At the DD-PBE0 on HSE06 geometries level, Ca on Y's site next to Hf on Y's site in cubic Y2O3 in Ia-3 (charge +1, spin 1/2, on the Y site with 6 O at a mean 2.28 Å and the Y site with 6 O at a mean 2.28 Å, about C1 symmetry, nucleus: Y with 6 O at 2.17 to 2.53 Å, 2.53 Å from the atom with the most spin) (remark: the isotropic part lacks core polarization) shows a ⁸⁹Y Fermi contact coupling a$_{iso}$ of 8.17 MHz and a ⁸⁹Y uniaxial hyperfine constant (A∥ − a$_{iso}$)/2 of -2.14 MHz.